Simulation summary

compound  space group  case  theory  remark  ³⁹K isotropic hyperfine parameter a [MHz]  anisotropic ³⁹K hyperfine constant b (A∥ = a + 2b) [MHz]
α-quartz SiO$_2$  P3$_2$21  C-on-O substitution next to a K interstitial ($\mathrm{C_{O}}$–$\mathrm{K_{i}}$), charge 0, spin 1/2, about C1 symmetry, nucleus: K with 8 O at 2.48 to 3.01 Å, part of the defect, 4.96 Å from the atom with the most spin  PBEsol on HSE06 geometries  the isotropic part lacks core polarization  -0.04  0.03
β-Ga2O3  C2/m  K on Ga's site, charge +2, spin 2, on the Ga site with 4 O at a mean 1.84 Å, about C1 symmetry, nucleus: K with 5 O at 2.23 to 3.12 Å, part of the defect, 2.23 Å from the atom with the most spin  r²SCAN on HSE06 geometries  a lower, rearranged state exists; the ground state is unsure; the isotropic part lacks core polarization  12.0  -1.32